Simulation summary

Calculations on a sheet of PbO (Pnma) (2 monolayers) with BEEF-vdW yield an E_vac − E_CBM of 2.66 eV.
Calculations on a sheet of TiSn4S5Se5 (Cm) (2 monolayers) with rVV10 (remark: doubtful) yield an E_vac − E_CBM of 5.86 eV.
Calculations on the (010) surface plane of Si3Ge2Sn (Cm) (8.0-Å-thick slab passivated with hydrogen) with DFT-LDA yield an E_vac − E_CBM of 3.45 eV.
Calculations on a sheet of SnPtO4 (C2/m) (3 monolayers) with r2SCAN+D3(BJ) yield an E_vac − E_CBM of 5.20 eV.
Calculations on the (100) surface of AgZn2AlSe4 (I-42m) (8.6 Å film) with GGA-PBEsol yield an E_vac − E_CBM of 4.53 eV.
With r²SCAN, we obtain for the (010) surface plane of MgCdHg3Te5 (Imm2) (d_slab = 6.9 Å) an E_vac − E_CBM of 4.03 eV.
With r2SCAN+D3(BJ), we obtain for the (100) surface plane of GaAs (P4_2/mnm) (d_slab = 17.3 Å) an E_vac − E_CBM of 3.94 eV. Experiment gives GaAs (F-43m) an electron affinity of 4 eV (single crystal, (100) face, photoemission yield spectroscopy).
Calculations on the (100) surface plane of K3InBr4 (I4/mmm) (d_slab = 13.1 Å) with DFT-LDA yield an E_vac − E_CBM of 2.11 eV.
With GGA-PBEsol, we obtain for the (010) surface plane of HgZn3Te4 (Cm) (d_slab = 10.9 Å) an E_vac − E_CBM of 3.83 eV.
With HSE, we obtain for the (100) surface plane of YHOSe (P2_1/m) (d_slab = 20.6 Å) an E_vac − E_CBM of 2.57 eV.
With GGA-PBEsol, we obtain for the (100) surface plane of Ga2Al3As3Sb2 (Imm2) (d_slab = 8.3 Å) an E_vac − E_CBM of 4.20 eV.
Calculations on the (010) surface of AgBi2Se3Cl (P21/m) (8.2 Å film) with HISS yield an E_vac − E_CBM of 4.16 eV.
Calculations on the (11-20) surface plane of InGa3AsSb3 (R3m) (d_slab = 8.6 Å) with DFT-LDA yield an E_vac − E_CBM of 4.00 eV.
With r²SCAN, we obtain for the (11-20) surface plane of Cd2Hg2SSe3 (P3m1) (d_slab = 8.6 Å) an E_vac − E_CBM of 4.47 eV.
Calculations on the (001) surface plane of K2TlVSe4 (I-42m) (d_slab = 19.1 Å) with GGA-PBEsol yield an E_vac − E_CBM of 4.49 eV.
With DFT-LDA, we obtain for the (100) surface of ScAlO3 perovskite (Pnma) (10.4 Å film) an E_vac − E_CBM of 3.57 eV.
With BEEF-vdW, we obtain for the (10-10) surface plane of AcOH (R-3m) (d_slab = 4.8 Å) an E_vac − E_CBM of 2.84 eV.
With r2SCAN+D3(BJ), we obtain for a sheet of P2S3 (Pmn2_1) (number of layers: 1) an E_vac − E_CBM of 3.56 eV.
Calculations on the (100) surface plane of Cd4HgS5 (Imm2) (d_slab = 8.3 Å) with r²SCAN yield an E_vac − E_CBM of 4.35 eV.
Calculations on the (001) surface plane of LiMnF4 (P2_1/c) (d_slab = 13.1 Å) with HISS yield an E_vac − E_CBM of 4.46 eV.
With optB86b-vdW, we obtain for the (100) surface plane of Pb2Sn2SeTe3 (C2/m) (d_slab = 21.8 Å) an E_vac − E_CBM of 4.53 eV.
With r2SCAN+D4, we obtain for the (100) surface of Ba2AgSbO6 (I4/m) (8.4 Å film) an E_vac − E_CBM of 5.46 eV.
Calculations on the (100) surface plane of AgZnAsO4 (I-4) (d_slab = 7.5 Å) with r2SCAN+rVV10 yield an E_vac − E_CBM of 5.25 eV.
Calculations on a (110) film of Al2Se3 (approximately 7 Å thick, with S on the outermost Se sites) with GGA-PBEsol yield an E_vac − E_CBM of 4.00 eV.